Calculated properties

Si0.5Ge0.5(100)-(2×1) with one H on each dimer atom, then H replaced by Cl at 6.5 per nm², recoil ejection of GeCl from the surface, GeCl given a 7.012 eV kick as a whole normal to and out of the surface, 2 Ge-Ge and 1 Ge-Si bonds to the surface, Ge lying 2.05 Å below the top atom, 1.22 nm² lateral cell, 0 K, one MD run by r²SCAN molecular dynamics -> force pulling the GeCl fragment back toward the surface at 15.48 fs 2.90 eV/Å, force pulling the GeCl fragment back toward the surface at 31.79 fs 3.81 eV/Å, force pulling the GeCl fragment back toward the surface at 50.4 fs 1.98 eV/Å, force pulling the GeCl fragment back toward the surface at 76.49 fs 1.03 eV/Å, force pulling the GeCl fragment back toward the surface at 100.34 fs 0.99 eV/Å, force pulling the GeCl fragment back toward the surface at 132.13 fs 0.93 eV/Å